Simulation summary

Compound & System & Theory & Remark & a_iso(¹⁷O) [MHz] & Uniaxial hyperfine constant b of the oxygen-17 nucleus (A∥ = a + 2b) [MHz] & Oxygen-17 quadrupole coupling constant (QCC) [MHz] & Voronoi spin population of the atom [electrons] \\
\hline
ferroelectric orthorhombic HfO2 & W_Hf, charge -1, spin 3/2, about C1 symmetry, nucleus: O with 3 Hf at 2.03 to 2.12 Å, 2.79 Å from the atom with the most spin & PBEsol on HSE06 geometries & the electron may be partly the host's own & -10.3 & -1.05 & 0.82 & 0.045 \\